| formula | symmetry | system | functional | remark | result |
|---|---|---|---|---|---|
| wurtzite AlN | P63mc, #186 | Ca–vacancy defect pair (Ca_Al–v_Al), total magnetic moment 1 μB for q = -1 and 2 μB for q = -2, metastable configuration at q = -1 | DFT-r2SCAN | may be a broken-symmetry spin state; the pair isn't bound at some charges; this method missed its lab check | (-1/-2) double acceptor level above the valence band 1.59 eV; (-1/-2) double acceptor level below the conduction band 3.31 eV |
| bare iridium (111) substrate | - | band of the antisymmetric N-C stretch of CH3 bonded to N (the highest in wavenumber of 3 such; one mode per cell) at the reacting site after the step Ti(NMe2)4 → Ti(NMe2)3* + NMe2*, 1.0 nm² supercell | rev-vdW-DF2 | the product may have lower forms | average length of the stretching bonds 1.450 Å |